Computed values

## OsPr2LiO6 (space group P21/c, no. 14)
DFT-r2SCAN results
magnitude of the Os spin magnetic moment with spin-orbit coupling, excluding 4f moments: 1.31 μB

## HoFeTeO6 (space group P-31c)
r²SCAN+U results
magnitude of the Fe spin magnetic moment with spin-orbit coupling, excluding 4f moments: 4.06 μB

## Sn2CoDy (space group P-1, no. 2)
DFT-r2SCAN results
magnitude of the Co spin magnetic moment with spin-orbit coupling, excluding 4f moments: 1.12 μB

## Re2Tm5O12 (space group C2/m, no. 12)
DFT-r2SCAN results
magnitude of the Re spin magnetic moment with spin-orbit coupling, excluding 4f moments: 0.23 μB
total m_s (with SOC, excl. 4f): 0.96 μB per formula unit